{"formula": "Dy3Ni6Al2", "sg": "Im-3m", "xc": "DFT (r2SCAN)", "imaginary dielectric function ε2 (interband only) at 0.5 eV": 94, "imaginary dielectric function ε2 (interband only) at 0.75 eV": 63, "imaginary dielectric function ε2 (interband only) at 1 eV": 35, "imaginary dielectric function ε2 (interband only) at 1.25 eV": 26, "imaginary dielectric function ε2 (interband only) at 1.5 eV": 26, "imaginary dielectric function ε2 (interband only) at 2 eV": 29}
{"formula": "AuTe2S", "sg": "No. 2", "xc": "r2SCAN+rVV10", "Re εr at 633 nm wavelength": 8.6, "imaginary relative permittivity (2nk) at 633 nm": 20}
{"formula": "Ta3Ru5B2", "sg": "P4/mbm", "xc": "DFT (r2SCAN)", "unscreened free-carrier plasma energy ħω_p [eV]": 2.63, "lowest of the three principal unscreened plasma energies [eV]": 0.84, "interband threshold energy Eib [eV]": 0.61, "total solar absorptance of an opaque surface [%]": 46, "visible light transmittance of a 10 nm film [%]": 13, "hyperbolic window width [eV]": 0.37}
{"formula": "Ba3P2S8", "sg": "P21/c", "xc": "r2SCAN+rVV10", "heat of formation [eV per atom]": -1.5}
{"formula": "K3(O2)2Cl", "sg": "No. 71", "xc": "hybrid DFT (HSE06)", "largest sphere-integrated O moment magnitude [μ_B]": 0.32}
{"formula": "CrRh2Zn", "sg": "P4/mmm", "xc": "DFT (r2SCAN)", "imaginary dielectric function ε2 (interband only) at 0.5 eV": 64, "imaginary dielectric function ε2 (interband only) at 0.75 eV": 51, "imaginary dielectric function ε2 (interband only) at 1 eV": 44, "imaginary dielectric function ε2 (interband only) at 1.25 eV": 37, "imaginary dielectric function ε2 (interband only) at 1.5 eV": 39, "imaginary dielectric function ε2 (interband only) at 2 eV": 33}
{"formula": "VWRuPt", "sg": "Pmmm", "xc": "DFT (r2SCAN)", "hyperbolic window width [eV]": 0.00, "average imaginary part of the interband relative permittivity (800–2500 nm)": 31}
{"formula": "Mo2Cr intermetallic", "sg": "No. 164", "xc": "DFT (r2SCAN)", "intensity reflection coefficient at 450 nm [%]": 59, "intensity reflection coefficient at 550 nm [%]": 62, "intensity reflection coefficient at 633 nm [%]": 68, "intensity reflection coefficient at 650 nm [%]": 68}
{"formula": "Pt2Bi intermetallic", "sg": "No. 12", "xc": "DFT (r2SCAN)", "mean Bader atomic volume of platinum [Å³]": 19.1, "mean Bader atomic volume of bismuth [Å³]": 24.7}
{"formula": "Hg2AsCl2", "sg": "No. 12", "xc": "r2SCAN+rVV10", "average Bader charge of Hg [e]": 0.54, "average Bader charge of As [e]": 0.08, "average Bader charge of Cl [e]": -0.58}
{"formula": "La2NiRh intermetallic", "sg": "No. 38", "xc": "DFT (r2SCAN)", "remark": "metallic, and in good metals electrons carry most of the heat", "B/G": 4.01, "longitudinal sound velocity [km s⁻¹]": 3.41, "speed of sound (transverse waves) [km s⁻¹]": 1.48, "mean sound speed [km s⁻¹]": 1.67, "Debye temperature TD [K]": 174, "minimum lattice contribution to the thermal conductivity [W/(m·K)]": 0.44}
{"formula": "Y3Ru3Zn intermetallic", "sg": "No. 63", "xc": "DFT (r2SCAN)", "bulk modulus B0 [GPa]": 103}